First-principles data

crystal & system & method & remark & E$_{b}$ (positive = bound) vs. H_i at 5.1 Å depth in GaN, E$_{F}$ = E$_{CBM}$ of GaN [eV] \\
\hline
H-decorated V_N near the interface between HfO$_{2}$ and GaN(0001) & 1.5 Å from the HfO$_{2}$/Ga-face GaN(0001) interface (interface 1), on the GaN side & HSE06 & one site in one model; the defect moves or rebonds away from this site; includes a wider rearrangement of the stack; its depth differs with its charge; not checked against measurements & 0.58 \\
O on N's site with added H near the interface of Al2O3 on GaN(0001) & 4.1 Å into the GaN from interface 1, the Ga face, (0001), of GaN against Al2O3 & HSE06 & one site in one model; the passivant doesn't stay bonded at the defect; not checked against measurements & 1.10 \\